Calculated properties

| Crystal | Symmetry | Functional | Remark | Mean electron mass [electron masses] |
|---|---|---|---|---|
| LuNbO4 (lutetium niobate) | P21/c, No. 14 | AM05 | doubtful | 0.65 |
| Al5As3Sb2 | I-4m2, No. 119 | LDA | - | 0.20 |
| V2ZrSrO8 | P-3m1, No. 164 | r2SCAN+D3(BJ) | - | 1.16 |
| LuGeTe3 | P-31m, No. 162 | r2SCAN+D3(BJ) | - | 0.43 |
| CrPb2SbO6 | C2/m, No. 12 | r²SCAN | - | 0.56 |
| MgSnF6 (magnesium hexafluorostannate) | Fm-3m, No. 225 | r²SCAN | - | 0.63 |
| ZnBiBr | Cmcm | HSE06+D3(BJ) | - | 0.08 |
| AgLiGeO3 | P212121, No. 19 | PBEsol | - | 0.51 |